First-principles data

[r2SCAN] ScFeO₃ [P4mm, No. 99] (remark: not the ground state): calculated band gap = 1.16 eV
[LDA] ordered InSe₀.₅S₀.₅ [P-6m2, No. 187]: calculated band gap = 0.28 eV
[PBEsol] chromium phosphide [F-43m, No. 216]: mass per unit volume = 3.868 g/cm^3, avg. NN distance r_NN = 2.262 angstrom, length of lattice vector a = 5.223 angstrom, minimum pair distance r_min around Cr sites = 2.262 angstrom [expt.: CrP (Pnma): density 5.5 g/cm³ (single crystal, 300 K, electrolytic crystals, specific gravity)]
[PBE] Ba₂CaTeO₆ [I4/m, No. 87]: calculated direct band gap = 3.080 eV
[GW (G0W0@PBE)] BeY3PS4 [P-43m], -4.5% biaxial strain in the (001) plane: calculated band gap = 2.13 eV
[r2SCAN] Zn2InAlO5 [P63/mmc], -1% biaxial strain in the (0001) plane: strain component in the direction normal to (0001) = 0.827 %
[PET-OMAD-S (machine-learned potential)] chalcopyrite copper aluminum diselenide, +1.5% isotropic strain within the (001) plane: strain energy = 2.096 meV/atom, direction-averaged in-plane stress σ_ip (positive for tension) = 1.049 GPa
[PBEsol] ordered W₀.₅Mo₀.₅S₂, two-dimensional crystal: calculated band gap = 1.82 eV
[MACE-MPA-0 (machine-learned potential)] ZrTaAlC [P6₃mc, No. 186]: atomic volume = 15.7 Å^3/atom
[r2SCAN] B6N5P [Cm]: atomic volume = 6.8 Å^3/atom
[PET-MAD-S 1.6 (machine-learned potential)] ordered Na₀.₅Li₀.₅VO₂ [P-3m1, No. 164]: c44 = 87.41 GPa, polycrystalline Poisson's ratio ν (Hill average) = 0.217, longitudinal sound speed in the polycrystalline material = 8.353 km s⁻¹, v_t (polycrystal) = 5.022 km s⁻¹, elastic-constant Debye temperature T_D = 801.8 K
[rev-vdW-DF2] Ge2BiGaTe5 [P3m1]: atomic volume = 29.0 Å^3/atom
[r2SCAN] TaW₂N₃ [R32, No. 155], +3% biaxial strain in (0001), no Poisson relaxation: avg. NN distance r_NN = 2.240 angstrom, smallest first-neighbour distance of nitrogen = 2.240 angstrom, longest center-to-vertex distance in the N coordination polyhedron = 2.249 angstrom
[revPBE+D3(BJ)] ordered Sn₀.₁₂₅Si₀.₈₇₅C [P3m1, No. 156]: calculated direct band gap = 2.499 eV
[LDA] ordered Ba₀.₅Sr₀.₅ZrO₃ [P4/mmm, No. 123], +1.2% isotropic strain within the (001) plane (remark: doubtful): hole eff. mass (directional harmonic avg.) = 1.237 m0
[LDA] chromium trioxide [Ama2, No. 40] (remark: doubtful: it includes the strain energy of another functional's geometry): ΔE_f = -1.71 eV/atom [expt.: formation enthalpy -140.9 kcal/mol, or -1.528 eV/atom (298 K)]
[r2SCAN+D4] ordered In₀.₂₅Ga₀.₇₅Te₀.₂₅Se₀.₇₅ [P3m1, No. 156], uniaxial strain ∥ [11-20]: +3%: strain energy = 5.507 meV/atom, σ (uniaxial, tension positive) = 2.095 GPa
[PET-OMat-S (machine-learned potential)] MgBi2TiS6 [R3]: c44 = 23.34 GPa
[LDA] copper(II) selenide, two-dimensional crystal, at the lattice parameters of FeSe: mean density of states in a window of roughly ±0.2 eV centred on E_F = 0.592 states/eV per atom
[PBEsol] magnesium germanium nitride [R-3m, No. 166], +2% biaxial strain in (0001), no Poisson relaxation: lowest Γ-point phonon frequency excluding acoustic modes (imaginary reported as negative) = 197.3 1/cm, average electronic part of the relative permittivity = 6.655, static refractive index n(0) averaged over directions = 2.580, extraordinary minus ordinary refractive index = -0.244
[r2SCAN] Cs₃FBr₂ [P-6m2, No. 187] (remark: doubtful): hole eff. mass (directional harmonic avg.) = 3.433 m0
[PBEsol] scandium niobate [P-4m2, No. 115] (remark: doubtful): conduction-band effective mass = 0.60 m0
[r2SCAN] ordered Hf₀.₅Ti₀.₅Se₂ [P2₁/m, No. 11]: atomic volume = 22.0 Å^3/atom
[PBEsol] ZnAl₂SnN₄ [Pm, No. 6]: calculated band gap = 0.79 eV
[PBEsol] strontium zirconate [P4mm, No. 99]: static dielectric constant κ = 75.0 [expt.: SrZrO3 (Pnma): static permittivity 30 (ceramic, at 11 GHz)]
[PET-MAD-S 1.6 (machine-learned potential)] LiPt₄Au₂Cd [Pmmm, No. 47]: lowest Γ-point phonon frequency excluding acoustic modes (imaginary reported as negative) = 54.24 1/cm
[PBEsol] Ca₂MgPdCu [Imm2, No. 44]: mass per unit volume = 4.129 g/cm^3, avg. NN distance r_NN = 2.793 angstrom, length of lattice vector a = 4.387 angstrom, lattice constant b = 8.889 angstrom, c lattice constant = 5.661 angstrom, Cu-site bond length averaged over the 3 nearest neighbours = 2.649 angstrom
[PBEsol] ordered BaSe₀.₅S₀.₅ [P4/mmm, No. 123]: lowest Γ-point phonon frequency excluding acoustic modes (imaginary reported as negative) = 56.63 1/cm
[PBE] ordered Al₀.₅Ga₀.₅PS₃, two-dimensional crystal: VBM depth below vacuum = 5.13 eV
[optB88-vdW] WNbS₂Se₂ [P3m1, No. 156]: mean density of states in a window of roughly ±0.2 eV centred on E_F = 0.504 states/eV per atom, modulus of rigidity (Hill average) = 29.67 GPa, Young's modulus E in the Hill approximation = 75.00 GPa, c11 = 180.6 GPa, c12 = 52.60 GPa, c13 = 11.42 GPa
[SevenNet-0 (machine-learned potential)] RuCoNiSi₆ [I4mm, No. 107], P = 1.5 GPa: atomic volume = 13.7 Å^3/atom
[rVV10] ordered Al₀.₅Ga₀.₅ [P4/mmm, No. 123], P = 8 GPa: lowest Γ-point phonon frequency excluding acoustic modes (imaginary reported as negative) = 156.4 1/cm